| crystal | space group | system | theory | result |
|---|---|---|---|---|
| Ca3 Hf2 N6 Sn1 | C2/m | - | r²SCAN | formation energy -1.4 eV per atom |
| Pd2 Zn7 Zr3 | C2/m | neutral Zr vacancy defect (15-fold site), supercell of 36 atoms | r2SCAN+rVV10+SOC | density of states within about 0.4 eV of the Fermi level 0.668 states/eV per atom |
| Ta5Au | Cmmm | - | r2SCAN+SOC | volume 18 Å³ per atom |
| CuSnSb | F-43m | (110) surface, 9.1 Å film | r²SCAN | mean distance to the nearest neighbour 2.696 Å; distance between the film's outermost nuclei 7.078 Å; shortest distance between two atoms 2.603 Å |
| Mn1 Nb1 Rh6 | P4/mmm | substitutional Hf impurity at the Nb site, 1 out of 4 | GGA-PBEsol | density of states within about 0.4 eV of the Fermi level 0.959 states/eV per atom; spin polarisation near the Fermi level 23.14 %; net spin moment of the cell 11.03 μB; largest spin moment on one atom 3.174 μB |
| Co1 Ni2 Ru1 | R-3m | - | PET-OMat-S (machine-learned potential) | formation energy 0.1 eV per atom |
| Li1 N2 U1 | I4_1/amd | - | GGA-PBEsol | density of states within about 0.4 eV of the Fermi level 0.927 states/eV per atom; spin polarisation near the Fermi level 66.00 %; largest spin moment on one atom 0.797 μB |
| In3 Sb3 Sc10 | P-62m | substitutional Hf impurity at the Sc site (next to 3 In, 3 Sb and 2 Sc), 1 out of 20 | GGA-PBEsol | lattice constant a 8.343 Å; lattice constant c 5.975 Å; mean distance from the doped site to its 8 nearest neighbours 2.970 Å; change in volume per atom -0.250 % |